First-principles data

gas-phase dissociative electron attachment e⁻ + Ru(allyl)Br(CO)3 → RuBr(CO)3⁻ + allyl by r²SCAN-D4//ωB97X-D3(BJ) (remark: not checked against measurements) => thermochemical threshold at 0 K -0.56 eV
gaseous C2H6⁺, doublet, cation of: ethane by ωB97X-D3(BJ) => shortest carbon–hydrogen bond length 1.086 Å, maximum C–H bond length 1.137 Å, C–C distance 1.596 Å
Al2O3/In0.5Ga0.5As(001) stack (cation-terminated substrate), Ga atom (bonded to 4 As at 2.47 to 2.48 Å; 9.3 Å into the In0.5Ga0.5As from the interface) in a stack by PBEsol ΔSCF on HSE06 geometries (remark: atoms' shifts narrowly missed their lab check; one small model of the interface; the alloy is an ordered stand-in) => ΔBE(Ga 2p) vs. the In0.5Ga0.5As interior mean 0.01 eV, initial-state contribution to the Ga 2p core-level shift relative to the mean line inside the In0.5Ga0.5As 0.01 eV, Ga 2p binding-energy shift due to final-state effects (reference: average line inside the In0.5Ga0.5As) 0.00 eV
isolated system of one neutral potassium atom and one neutral tungsten atom, lowest electronic state found, head-on collision, by centre-of-mass energy by scalar-relativistic PBE0 (remark: not checked against measurements; lacks spin-orbit coupling, which matters here) => distance of closest approach r0 at E = 1 eV 2.227 Å, distance of closest approach r0 at E = 3 eV 1.981 Å, distance of closest approach r0 at E = 10 eV 1.664 Å, distance of closest approach r0 at E = 30 eV 1.383 Å, distance of closest approach r0 at E = 100 eV 1.085 Å
Br-covered Si(100) at 3.4 Br atoms/nm², starting from the clean p(2×2) buckled-dimer surface, reaction 1/2 Br2(g) → Br(surface), 1.18 nm² cell by rev-vdW-DF2//r²SCAN+rVV10 (remark: r2SCAN+rVV10 missed its lab check on metals) => avg. reaction energy, zero to current coverage -2.26 eV, average reaction energy from 1.7 per nm² to this coverage -2.27 eV
reaction Fe(CO)3(N2)(g) + e⁻ → Fe(CO)2(N2)⁻(g) + CO(g) by B2GP-PLYP-D3(BJ)//ωB97X-D3(BJ) (remark: not checked against measurements; the double hybrid and the other functionals disagree; spin-contaminated; an electronic state is unsure) => thermochemical threshold at 0 K 1.17 eV
amorphous ternary oxide containing indium and zinc in a mole ratio of 1 to 5, Zn atom (neighbours O at 1.95, 1.97 and 2.15 Å; H at 1.61 Å; nearest metal Zn at 2.68 Å; 1.61 Å from the defect) at interstitial H (charge -1; as H on metal; nearest metals Zn at 1.6 Å, Zn at 1.7 Å, Zn at 2.7 Å, Zn at 2.8 Å and In at 2.8 Å) by LAK ΔSCF on r²SCAN geometries (remark: not checked against measurements; a learned potential made the glass; usually not the lowest form at this charge; without the cell's charged background, about 0.2 eV higher per unit of positive charge) => Zn 2p BE shift vs. mean Zn BE of the defect-free film 0.11 eV
Si adatom on Ru/Si-terminated Pnma Ru2Si(010), ideal cut by r²SCAN (remark: not checked against measurements; this ideal face wouldn't be stable in equilibrium) => hop-rate prefactor along [100] (Vineyard, harmonic approximation) 6.8 THz, modulus of the imaginary normal-mode frequency at the saddle-point configuration, jump along [100] 3.3 THz
the gas-phase dissociation RuOCl → RuO + Cl by ωB97M-V//ωB97X-D3(BJ) (remark: not checked against measurements; a ground state's spin is unsure) => 0 K bond dissociation energy 3.66 eV
interstitial oxygen in low-density amorphous InGaZnO4 (5.53 g/cm³), at a site where it rests at charge 0 as a peroxide ion, with O bonded to Zn at 1.98 Å, In at 2.17 Å, and O bonded to Ga at 1.99 Å, Zn at 2.05 Å, In at 2.57 Å by DD-PBE0 (remark: a learned potential made the glass; not checked against measurements, and a related check on crystals missed; a single hole may be bound too weakly; one site in one model) => effective electron–electron correlation energy U -1.22 eV
clean (111) surface of copper, reaction [C2F3O2]* + HfCp(NMe2)3 → NMe2* + [C2F3O2]Hf(C5H5)(NMe2)2* (HfCp(NMe2)3 = (cyclopentadienyl)tris(dimethylamido)hafnium) at a full inhibitor layer of CF3COOH (bound by CF3COOH → C2O2F3* + ½ H2; 6.1 per nm²), 1.48 nm² cell by rev-vdW-DF2//r²SCAN+rVV10 (remark: not checked against measurements; a surface atom is drawn up, over an unknown barrier; an unconfirmed saddle; its electronic state is in doubt; the adsorbed precursor is ionized, so this holds only at about one per cell) => activation energy from the adsorbed state 2.17 eV
tetragonal (P42/nmc) HfO2 with Gd on 3.12% of the cation sites, Sc on 3.12% of the cation sites and compensating vacancies on 1.56% of the O sites, stress-free, one quasi-random Hf30GdScO63 cell by LDA (remark: the same calculation in r2SCAN+rVV10 missed its lab check; the tetragonal cell is distorted, and is tetragonal only on average) => tr(ε^S)/3 (static, relative) 36.2, smallest principal value of εr^S (static) 20.7, intermediate principal static κ at fixed strain 39.4, highest principal static relative permittivity at constant strain 48.6